We ran r2SCAN on Sc on the Ag site (ScAg) in chalcopyrite AGS (I-42d) (1 in 16) (remark: doubtful: the moment doesn't fit the electron count, so bands are partly filled on this k-mesh) and found that its net spin moment of the cell is 1.75 μB and its largest spin moment on one atom is 0.689 μB.
We ran PBEsol on a neutral Be vacancy (site 1 of 2) in Mg2BeCdS4 (R3m) (64-atom cell) and found that its net spin moment of the cell is 2 μB and its largest spin moment on one atom is 0.325 μB.
When neutral Sr on the Al site (SrAl) in SrAl2S4 (strontium thioaluminate) (Cccm) (28-atom cell) is calculated with SOGGA (remark: doubtful), the net spin moment of the cell is 0.500 μB and the largest spin moment on one atom is 0.126 μB.
We ran N12 on Cd on the Ga site (CdGa) in perovskite YGaO3 (Pnma) (1 in 8) and found that its net spin moment of the cell is 1 μB and its largest spin moment on one atom is 0.182 μB.
We ran PBEsol on Hg on the Au site (HgAu) in KAuSe (Cmcm) (1 in 8) and found that its net spin moment of the cell is 1 μB and its largest spin moment on one atom is 0.197 μB.
When a neutral vacant Hf site (VHf) (site 2 of 2) in Hf2TiGeO8 (P2) (36-atom cell) is calculated with vdW-DF-C09, the net spin moment of the cell is 4 μB and the largest spin moment on one atom is 1.100 μB.
When a neutral Ba vacancy in BaIn2O4 (Fd-3m) (28-atom cell) is calculated with r2SCAN, the net spin moment of the cell is 2 μB and the largest spin moment on one atom is 0.432 μB.
When O on the F site (OF) in Hg3S2F2 (I213) (6.25% O) is calculated with HSE06, the net spin moment of the cell is 1 μB and the largest spin moment on one atom is 0.594 μB.
When a neutral H interstitial defect (H_i) in MnV2ZrO6 (R3) (40-atom cell) is calculated with TM, the net spin moment of the cell is 2.999 μB and the largest spin moment on one atom is 4.347 μB.
When W on the Mg site (WMg) in MgAl2O4 (magnesium aluminium oxide) (I41/amd) (1 in 4) is calculated with mBJ, the net spin moment of the cell is 4 μB and the largest spin moment on one atom is 2.954 μB.
We ran r2SCAN on Sb on the Mg site (SbMg) in cubic perovskite rubidium magnesium trichloride (1 in 7) and found that its net spin moment of the cell is 1 μB and its largest spin moment on one atom is 0.456 μB.
We ran r2SCAN on a neutral vacant O site (VO) (5-fold site) in Na4UO5 (I4/m) (40-atom cell) and found that its net spin moment of the cell is 1.999 μB and its largest spin moment on one atom is 1.100 μB.
We ran Hartree-Fock on Ir on the Ca site (IrCa) in monoclinic CaGe2O5 (1 in 4) and found that its net spin moment of the cell is 1 μB and its largest spin moment on one atom is 0.677 μB.
When a neutral vacant P site (VP) (next to 4 S) in LaTl2P2S7 (C2/m) (24-atom cell) is calculated with PBEsol (remark: doubtful), the net spin moment of the cell is 0.333 μB and the largest spin moment on one atom is 0.069 μB.
When a neutral vacant Ga site (VGa) (site 1 of 3) in Ga3Al3P4As2 (P3m1) (48-atom cell) is calculated with r²SCAN+D3(BJ) (remark: doubtful: the moment doesn't fit the electron count, so bands are partly filled on this k-mesh), the net spin moment of the cell is 1.222 μB and the largest spin moment on one atom is 0.384 μB.
When N on the O site (NO) in BiSeO (I4/mmm) (1 in 10) is calculated with optB88-vdW (remark: doubtful), the net spin moment of the cell is 0.007 μB and the largest spin moment on one atom is 0.001 μB.
We ran PBEsol on a neutral vacant Hf site (VHf) in Zn2HfO4 (Imma) (28-atom cell) and found that its net spin moment of the cell is 3.993 μB and its largest spin moment on one atom is 0.457 μB.
We ran PBEsol on Sn on the P site (SnP) (site 3 of 5) in In4Al4P7As (P2) (1 in 14) (remark: doubtful) and found that its net spin moment of the cell is 0.104 μB and its largest spin moment on one atom is 0.025 μB.
When a neutral vacant Zn site (VZn) (site 3 of 4) in Cd3Zn4O7 (Cm) (28-atom cell) is calculated with PBEsol (remark: doubtful: the moment doesn't fit the electron count, so bands are partly filled on this k-mesh), the net spin moment of the cell is 1.689 μB and the largest spin moment on one atom is 0.298 μB.
We ran PBEsol on Ge on the As site (GeAs) in CsH6AsC2Se2 (C2/c) (1 in 4) and found that its net spin moment of the cell is 1 μB and its largest spin moment on one atom is 0.278 μB.
When Zn on the Si site (ZnSi) (site 2 of 2) in 4H-carborundum (1 in 16) is calculated with MS1 (remark: doubtful: the moment doesn't fit the electron count, so bands are partly filled on this k-mesh), the net spin moment of the cell is 1.309 μB and the largest spin moment on one atom is 0.168 μB.
When Al on the Sn site (AlSn) in In2SnTeO8 (Cmmm) (1 in 4) is calculated with r2SCAN, the net spin moment of the cell is 0.999 μB and the largest spin moment on one atom is 0.215 μB.
When Bi on the Ti site (BiTi) (site 2 of 2) in HfTi2SiO8 (Cmm2) (1 in 4) is calculated with PBEsol (remark: doubtful), the net spin moment of the cell is 0.291 μB and the largest spin moment on one atom is 0.043 μB.
When Sb substituting for Po in NaLiPo (P4/nmm) (1 in 8) is calculated with PBEsol (remark: doubtful), the net spin moment of the cell is 0.330 μB and the largest spin moment on one atom is 0.103 μB.
We ran PBEsol on Cl on the S site (ClS) in Cs2PdS2 (Immm) (1 in 14) and found that its net spin moment of the cell is 1 μB and its largest spin moment on one atom is 0.211 μB.
When Fe substituting for W in WMoNi2 (P4/mmm) (1 in 8) is calculated with r²SCAN+rVV10 (remark: doubtful), the net spin moment of the cell is 5.458 μB.
When Rh substituting for Si in Si2N2O (Cmc21) (1 in 12) is calculated with AM05, the net spin moment of the cell is 1 μB and the largest spin moment on one atom is 0.389 μB.
We ran rMS-RPBEl on Sn on the Bi site (SnBi) (site 3 of 3) in BiTeO4 (C2) (1 in 4) and found that its net spin moment of the cell is 0.999 μB and its largest spin moment on one atom is 0.196 μB.
When Te on the Cl site (TeCl) in teepleite (Na2H4BO4Cl) (1 in 4) is calculated with PBEsol+SOC, the net spin moment of the cell is 0.996 μB, the largest spin moment on one atom is 0.404 μB and the largest orbital moment on one atom, in size is 0.375 μB.
When neutral Pt on the Sn site (PtSn) in CoPt9Sn2 (P4/mmm) (24-atom cell) is calculated with BEEF-vdW (remark: not the ground state; doubtful), the net spin moment of the cell is 7.098 μB.
We ran LDA on Ge on the S site (GeS) in CdI2-type hafnium(IV) sulfide (5.56% Ge) (remark: doubtful) and found that its net spin moment of the cell is 0.133 μB and its largest spin moment on one atom is 0.032 μB.
When Gd on the Zr site (GdZr) in Th3P4-type trizirconium tetranitride (1 in 12) is calculated with r2SCAN (remark: doubtful), the net spin moment of the cell is 6.889 μB and the largest spin moment on one atom is 6.736 μB.